monoclinic zirconium(IV) oxide [No. 14], Mg_Zr-Sc_Zr associate, in the q = -1 charge state
functional: r2SCAN meta-GGA
atoms-in-molecules (AIM) charge of one zirconium atom 4.6 Å from the defect's center: 2.65 e

wurtzite gallium mononitride [No. 186], Fe_Ga-Si_Ga associate, charge 0, C1 symmetry, local vibrational mode: the 3rd highest of 8, mainly a stretch of N-Si
functional: r2SCAN meta-GGA
remark: may lie within the host's longitudinal optical band
fraction of the mode's kinetic energy on an N atom 1.79 Å from the defect's Si (largest fraction among 3 such atoms): 0.55
proportion of the vibrational mode's kinetic energy localised on the silicon of the defect: 0.12
mode kinetic energy fraction on N at 1.79 Å from the defect Si atom (2nd highest value among 3 such neighbors): 0.11
fraction of the mode's kinetic energy on an N atom 1.79 Å from the defect's Si (3rd largest fraction among 3 such atoms): 0.03
fraction of the mode's kinetic energy on one N atom 1.74 Å from the defect Si atom: 0.02

Zn diffusion along the Σ5 (001) twist GB in fcc Cu
functional: DFT (PBEsol)
remark: the same calculation in r2SCAN missed its lab check
relative energy of substitutional Zn, referenced to the most stable Zn state there: 0.00 eV
energy of the Zn–vacancy complex on Cu sites above the most stable Zn configuration there: 0.60 eV
energy penalty for Zn as an interstitial or interstitialcy relative to its most stable state there: 0.68 eV

P_Si near the HfO2/Si(001) interface, in the silicon, 0.4 Å away from interface 1 with HfO2, top (001) face
functional: HSE06 hybrid DFT
remark: one site in one model; a metastable level; this method missed its lab check
thermodynamic charge-state transition energy (0/-1) from the top of the silicon valence band: 0.21 eV

bare α-Al2O3(0001), reaction Ta(NtBu)(NEt2)3 → Ta(NtBu)(NEt2)2* + NEt2* (dissociative adsorption), 1.37 nm² supercell
functional: RPBE//r2SCAN+rVV10
remark: not checked against measurements
E(pre-reaction complex) − E(surface) − E(gas-phase reactant): -0.32 eV
energy of reaction from isolated reactants to product: 0.30 eV
reaction energy from the separated reactants to the product, at the best site found: -0.34 eV

amorphous indium gallium zinc oxide with an atomic ratio of In:Ga:Zn = 2:1:3, In atom (bonded to 6 O; 3.98 Å from the defect) at an O vacancy holding one H (charge -1; as H on metal; the missing O was bonded to 1 In and 3 Zn; nearest metals In at 1.6 Å, Zn at 2.0 Å, Zn at 2.0 Å, Zn at 2.2 Å and Zn at 3.1 Å)
functional: HSE06 on r2SCAN geometries
remark: such values missed their lab check, which had only other elements; a learned potential made the glass; it may ionize in a larger cell; metals trap two of the electrons, and in HSE06 such forms are almost never as stable as charge +1
C_Q(¹¹⁵In): 148 MHz

hydroxylated α-cristobalite SiO2(101) (single silanols, 4.9 OH/nm²), band of the umbrella of CH3 bonded to Si (3 modes per cell) at the reacting site before the step O-SiMe3* + MgCp2 → O-Mg(C5H5)* + Si(C5H5)Me3 (earlier: SiMe3(NMe2) binds at O-H and loses NMe2 as HNMe2), cell area 1.6 nm²
functional: r2SCAN+rVV10
remark: not checked against measurements
IR intensity per cell with the field normal to the surface: 18 km/mol

amorphous indium gallium zinc oxide with an atomic ratio of In:Ga:Zn = 4:2:3, In atom (neighbours O at 2.09, 2.19, 2.20 and 2.30 Å; H at 1.76 Å; nearest metal Ga at 3.18 Å; 1.76 Å from the defect) at an O vacancy holding one H (charge -1; as H on metal; the missing O was bonded to 1 In, 1 Ga and 2 Zn; nearest metals Ga at 1.7 Å, Zn at 1.9 Å, Zn at 1.9 Å, In at 2.6 Å and Ga at 3.2 Å)
functional: HSE06 ΔSCF on r2SCAN geometries
remark: not checked against measurements; a learned potential made the glass; metals trap two of the electrons, and in HSE06 such forms are almost never as stable as charge +1; without the cell's charged background, about 0.2 eV higher per unit of positive charge
ΔBE(In 3d) relative to the In mean in the defect-free film: 0.10 eV

[VF(OH)2(H2O)3](aq), oct., spin mult. 3
functional: ωB97M-V/SMD//B3LYP-D4 with no outer waters
IAO partial charge of V: 1.44 e
IAO charge q(F) of the ligand atom: -0.70 e
mean IAO fragment charge per aquo ligand: 0.14 e
mean IAO charge of the hydroxo ligands: -0.57 e
intrinsic atomic orbital (IAO) charge of the most positive hydrogen: 0.434 e
spin population ρs(V): 1.98

adsorbate-free Ge(001)-(2×1), reaction SnH4(g) → SnH3* + H* (dissociative adsorption; SnH3 goes to the Sn atom and H to the Ge atom) at the two atoms of one dimer (bare Ge and bare Sn), 2.56 nm² surface cell
functional: transition-state theory on RPBE//r2SCAN+rVV10
remark: r2SCAN+rVV10 missed its lab check on barriers; one fragment hasn't reached its own site
log rate (base 10, s⁻¹ per free site) with the gas at 1 Torr as the initial state, at 300 °C: 0.2
log rate (base 10, s⁻¹ per free site) with the gas at 1 Torr as the initial state, at 400 °C: 0.6
log rate (base 10, s⁻¹ per free site) with the gas at 1 Torr as the initial state, at 500 °C: 0.9

initially bare Si0.5Ge0.5(100), with buckled dimers (p(2×2)), after adsorbing 6.5 O per nm², 1.23 nm² cell
functional: RPBE//r2SCAN+rVV10
remark: a rebuilt layer, which a real surface needn't reach; one random arrangement of the alloy; r2SCAN+rVV10 missed its lab check on level shifts
vacuum-level shift ΔE_vac from the unmodified surface, with the slab-interior potential as reference: -0.41 eV

single Mg adatom at an A step (with a square microfacet) of Os(0001)
functional: r2SCAN+rVV10
remark: this method missed its lab check on barriers
activation energy for adatom hopping on the upper terrace: 0.080 eV
energy barrier for hops parallel to the step, at its lower edge: 0.397 eV
barrier for adatom descent by rolling over the step edge, from the upper-edge site: 0.127 eV
Ehrlich–Schwoebel barrier for hopping (step-descent saddle energy minus terrace saddle energy): 0.248 eV

amorphous In-Zn oxide (In:Zn = 2:1), O atom (bonded to 4 In; 2.87 Å from the defect) at an O vacancy (charge +2; the missing O was bonded to 3 In; nearest metals In at 2.3 Å, In at 2.7 Å, In at 2.8 Å, Zn at 2.9 Å and Zn at 3.0 Å)
functional: LAK on r2SCAN geometries
remark: such values missed their lab check; a learned potential made the glass; includes a lasting rearrangement of the glass
¹⁷O quadrupolar coupling constant C_Q: -3.53 MHz

H_i defect in amorphous In-W oxide, cation ratio In:W = 5:1
functional: DD-PBE0
remark: a learned potential made the glass; not checked against measurements
site-to-site spread (SD) of the lowest single-hop O–O proton transfer barrier, q = +1: 0.36 eV

adsorbed layer of atomic fluorine on the Ni/Si-terminated NiSi(010) surface, axes b < a < c, 10.4 F atoms/nm²
functional: rev-vdW-DF2
remark: this method missed its lab check on pure metals; metastable, as a structure with a displaced host atom lies lower
reaction energy per F atom for HF(g) → F* + ½ H2(g), negative if exothermic: -1.21 eV

NH2/NH-terminated β-Si3N4(0001) (6.0 NH2 nm⁻², 6.0 NH nm⁻²), band of the rock of NH2 bonded to Hf and Si (mixed with the twist of NH2 bonded to Hf and Si; one mode per cell) at the reacting site after the step N-H* + HfI4 → N-HfI3* + HI, cell area 1.5 nm²
functional: DFT (PBEsol)
remark: not checked against measurements; the product may have lower forms; less sure, as it couples to atoms that were held; rough, from few k-points
sum of the two in-plane components of the infrared intensity per cell: 29 km/mol

3C-carborundum [No. 216], Zn_Si center, 3C polytype, charge -1, spin 1/2, about C3v symmetry, nucleus: Si with 4 C at 1.88 to 1.89 Å, 3.43 Å from the atom with the most spin, mean of 3 alike
functional: PBEsol on HSE06 geometries
atomic spin population (Voronoi partitioning): 0.000 electrons

an antiparallel bilayer of GaSe-type AlSe in AbbA CbbC stacking, sites lettered from the bottom, anions in capitals
functional: HSE06 on r2SCAN+rVV10 geometries
remark: not checked against measurements
computed electronic band gap: 2.37 eV

Mo [Im-3m], randomly placed Ir atoms on Mo sites, 12.0 per 100 lattice sites, atoms at rest, averaged over directions
functional: LDA + Kubo-Greenwood on PBEsol geometries
ρ0: 39.2 μΩ·cm
concentration-normalised residual resistivity of the defects: 3.3 μΩ cm per % of sites

N on O's site near the interface of amorphous SiO2 on amorphous InGaZnO4, 2.5 Å into the amorphous InGaZnO4 from interface 1, at a site bonded to 1 Ga + 1 In + 1 Zn, Fermi level at the VBM of amorphous InGaZnO4, against N2 molecules and O2 molecules
functional: HISS
remark: one site in one model; includes a wider rearrangement of the stack; not converged with the cell's size; not checked against measurements
E^f (q = +2): -0.03 eV
E^f (q = +1): 3.04 eV

dissociation of adsorbed CH3OH into adsorbed CH3 and adsorbed OH on Ru(10-15) bearing 0.6 p-cymene molecules per nm², 1.69 nm² cell, cymene: p-cymene
functional: r2SCAN+rVV10//rev-vdW-DF2
remark: not checked against measurements; the search may have missed a lower arrangement of the layer
reaction energy relative to isolated adsorbed species, without coadsorbate interactions: -1.53 eV

amorphous Ta2O5 with 4.7 OH per nm², C atom (in CH3AlCl; bonded to 3 H and Al) of the adsorbed product of the step O-H* + AlMe2Cl → O-AlMeCl* + CH4, coverage 0.79 per nm²
functional: r2SCAN+rVV10
remark: one small patch, and a learned potential made the glass; the surface is metastable, as it has a lower form; the product may have lower forms
length of the shortest carbon–hydrogen bond: 1.09 Å
d_max(C–H): 1.10 Å
C–Al bond length: 1.96 Å
height z (z = 0 at the top heavy atom of the adsorbate-free surface): 1.7 Å

N-doped Pca2₁ Hf0.5Zr0.5O2 with N substituting on 3.12% of the anion sublattice and compensating O vacancies on 1.56% of O sites, coherent with the (001) plane of the polar phase at -2% biaxial strain, in its own most stable orientation, one SQS supercell (Hf16Zr16O61N2)
functional: HSE06 on r2SCAN+rVV10 geometries
remark: not checked against measurements
shift of the highest occupied level from its position in the polar Pca2_1 film, using anion alignment: -0.02 eV
lowest unoccupied level relative to that of the polar Pca21 film, aligned at the anions: -0.05 eV

aqueous [TiOCl2(OH)(H2O)2]⁻/[TiCl2(OH)3(H2O)]²⁻ couple
functional: LC-ωPBE-D3(BJ)/SMD//B3LYP-D4 with no outer waters and a literature proton hydration energy
remark: the same calculation in ωB97M-V/SMD missed its lab check; the method's mean absolute error on like measurements is 0.44 V
standard electrode potential vs SHE: -0.93 V